Formula; Case; Functional; Remark; Result
α-cristobalite SiO₂(101) with single silanols (one OH per surface Si) at 4.9 per nm²; "reaction O-MoOCl3* + H2O → O-MoOCl2(OH)* + HCl (co-reactant's ligand exchange; following O-H* + MoOCl4 → O-MoOCl3* + HCl; the grafted Mo is bonded to one O of the surface), 1.63 nm² supercell"; transition-state theory on HSE06-D3(BJ)//r2SCAN+rVV10; "r2SCAN+rVV10 missed its lab check on barriers; the products lie above the transition state"; "log10 of the reaction rate per free site in s⁻¹ from the gas at 1 Torr and 100 °C 4.8; log10 of the reaction rate per free site in s⁻¹ from the gas at 1 Torr and 200 °C 4.0; log10 of the reaction rate per free site in s⁻¹ from the gas at 1 Torr and 300 °C 3.5; log10 of the reaction rate per free site in s⁻¹ from the gas at 1 Torr and 400 °C 3.2; log10 of the rate coefficient in s⁻¹ for crossing the barrier out of the adsorbed state at 100 °C 5.5; log10 of the rate coefficient in s⁻¹ for crossing the barrier out of the adsorbed state at 200 °C 6.8"
TiCl₄ adsorbed on a bare amorphous Al₂O₃ slab; undissociated, 0.90 molecules/nm²; ωB97M-V//r2SCAN+rVV10; "not checked against measurements; one small patch, and a learned potential made the glass; at best metastable, as a reacted form is lower in r2SCAN+rVV10"; adsorption energy (negative if bound) -2.47 eV
alpha-gallium sesquioxide; Liᵢ defect, charge state +1, free-carrier scattering neglected, defect concentration 1 × 10²⁰ cm⁻³; HSE06 (partly with r2SCAN force constants) + T-matrix and Boltzmann transport; "the same calculation in r2SCAN missed its lab check on dopants that give free carriers; the defect's scattering is probably a little low"; "mean defect scattering rate of 1.5 THz phonons 0.63 ns⁻¹; mean defect scattering rate of 2 THz phonons 2.0 ns⁻¹; mean defect scattering rate of 3 THz phonons 18 ns⁻¹; mean defect scattering rate of 4 THz phonons 63 ns⁻¹; mean defect scattering rate of 6 THz phonons 57 ns⁻¹; mean defect scattering rate of 8 THz phonons 100 ns⁻¹"
the reaction Mo(CH3)Cl3* → MoCl3* + CH3* on Mo(111); -; harmonic transition-state theory on optB88-vdW//rev-vdW-DF2; "the same calculation in rev-vdW-DF2 missed its lab check on barriers; only an estimate, as no saddle converged; further bonds break past the saddle"; "log10 kf(200 °C) in s⁻¹ 13.0; log10 kf(300 °C) in s⁻¹ 13.1; log10 kf(400 °C) in s⁻¹ 13.1; log10(k_rev/s⁻¹) at 300 °C, per site at unit coverages 7.0"
elementary step cyclo[C(C(CH₂)₂)CH(O)CHC(CH)CHCH]* + O* -> cyclo[C(C(CH₂)₂)CH(O)CHC(C)CHCH]* + OH* on the Ru(0001) surface; -; rev-vdW-DF2; -; "C-H bond length in the transition state (breaking bond) 1.49 Å; TS H···O distance (bond formation) 1.26 Å; ν_imag of the transition state (magnitude, slab frozen) 1611 cm-1; net Bader charge on the adsorbate in the activated complex -2.07 e; change in forward activation energy on including zero-point energy -0.14 eV"
reaction 3 Ir(acac)(CO)2(g) + 5/2 Si2H6(g) → Ir3Si5(s) + 3 CH3C(O)CHCCH2(g) + 3/2 CO2(g) + 9/2 CO(g) + 15/2 H2(g) + 3/2 H2O(g); acac: acetylacetonate; optB88-vdW//rev-vdW-DF2; this method missed its lab check, putting depositions too far uphill; "reaction energy (electronic) 2.66 eV; reaction free energy at 200 °C with each gas at 1 bar -6.05 eV; reaction free energy at 300 °C with each gas at 1 bar -7.68 eV; reaction free energy at 400 °C with each gas at 1 bar -9.30 eV"
atomic O adlayer on Si-terminated NbSi₂(10-12); supercell area of 1.53 nm²; rev-vdW-DF2; "not checked against measurements; the surface itself rearranges"; "average formation energy per adsorbate at a coverage of 2.0 nm⁻², relative to gas-phase O₂ -3.85 eV; average formation energy per adsorbate at a coverage of 5.9 nm⁻², relative to gas-phase O₂ -3.80 eV; average formation energy per adsorbate at a coverage of 7.8 nm⁻², relative to gas-phase O₂ -3.77 eV; average formation energy per adsorbate at a coverage of 11.7 nm⁻², relative to gas-phase O₂ -3.76 eV; average formation energy per adsorbate at a coverage of 13.7 nm⁻², relative to gas-phase O₂ -3.75 eV; average formation energy per adsorbate at a coverage of 15.6 nm⁻², relative to gas-phase O₂ -3.72 eV"
the gas-phase dissociative ionization e⁻ + Pt(CO)2(SMe2) → Pt(CO)(SMe2)⁺ + CO + 2 e⁻; -; PBE0-D3(BJ)//ωB97X-D3(BJ); not checked against measurements; minimum energy thermochemically required for the reaction at 0 K 8.73 eV
the aqueous reaction Si(OH)(CH3)2(OSiH3) + H3PO4 → Si(OH)(CH3)2(OP(O)(OH)2) + SiH3(OH); undissociated molecules at 1 mol/L in pure water, no explicit solvent; LC-ωPBE-D3(BJ)/SMD//B3LYP-D4; checked against only a few measurements; ΔG of reaction (25 °C) 3.9 kJ/mol
2×1-reconstructed Si(001) with rebonded SB steps, otherwise H-terminated; reaction Cl* + H* → HCl(g) (recombinative desorption) at the two atoms of the upper terrace's last dimer (Si-Cl and Si-H), 4.73 nm² supercell; RPBE//r2SCAN+rVV10; "not checked against measurements; a bare dimer is flat rather than buckled in some state"; "reaction energy to the separated products 2.50 eV; reaction energy to the adsorbed products, before desorption 2.42 eV; E_des of the gaseous product 0.08 eV"
perovskite DyAlO3; stress-free, space group Pnma; DFT (PBEsol); not checked against measurements; "frequency of the lowest optical mode at Γ in the 20-atom cell without LO-TO splitting 99 cm-1; highest Γ-point optical phonon frequency (20-atom cell, without LO-TO splitting) 721 cm-1"
AlMe2Cl adsorbed on amorphous InGaZnO4 with 6.9 OH per nm²; undissociated, 0.86 molecules/nm²; r2SCAN+rVV10; "not checked against measurements; one small patch, and a learned potential made the glass; the surface is metastable, as it has a lower form; a bond of the surface opens"; E_ads (vs. ½ [AlMe2Cl]2) -1.60 eV
amorphous In-Ga-Zn oxide (In:Ga:Zn = 10:1:1); "In atom (neighbours O at 2.08, 2.10, 2.19, 2.19 and 2.20 Å; nearest metal Ga at 3.08 Å; 1.92 Å from the defect) at an O vacancy (charge +2; the missing O was bonded to 3 In; nearest metals In at 1.9 Å, In at 2.2 Å, In at 2.6 Å, In at 3.5 Å and In at 3.7 Å)"; HSE06 ΔSCF on r2SCAN geometries; "not checked against measurements; a learned potential made the glass; the structure isn't a minimum in HSE06; includes a lasting rearrangement of the glass; without the cell's charged background, about 0.2 eV higher per unit of positive charge"; indium 3d core-level binding energy minus its mean value in the film without defects 0.20 eV
free pair of neutral selenium and indium atoms; vs. Ecm, classical scattering on the repulsive part of V(r), lowest state found; scalar-relativistic r2SCAN; not checked against measurements; "diffusion cross section at 100 eV 4.66 Å²; diffusion cross section at 300 eV 3.00 Å²; diffusion cross section at 1000 eV 1.69 Å²; diffusion cross section at 3000 eV 0.881 Å²"
dissociative ionization of gas-phase CoCl(CO)₃ by electron impact to give Co(CO)₃⁺ + Cl + 2e⁻; -; PBE0-D3(BJ)//ωB97X-D3(BJ); "not checked against measurements; a ground state's spin is unsure"; minimum energy thermochemically required for the reaction at 0 K 10.68 eV
one Al atom on free-standing pristine graphene; at the transition state for passing through; r2SCAN+rVV10; -; "atom–sheet distance, measured from the sheet's mid-plane 1.32 Å; Bader charge of Al 2.03 e; Hirshfeld spin population of Al, N↑ − N↓ 0.40 μ_B; total spin magnetic moment 1 μ_B; minimum Al–C separation 1.89 Å; energy cost of deforming the sheet 12.76 eV"